Simulation summary

Crystal	Space group	Theory	States at the Fermi level per eV per atom of its element (Pd 4d)	States at the Fermi level per eV per atom of its element (Sn 5s)	States at the Fermi level per eV per atom of its element (Sn 5p)	States at the Fermi level per eV per atom of its element (Sb 5s)	States at the Fermi level per eV per atom of its element (Sb 5p)
Pd2SnSb	P-6m2	r²SCAN	0.20	0.077	0.31	0.051	0.49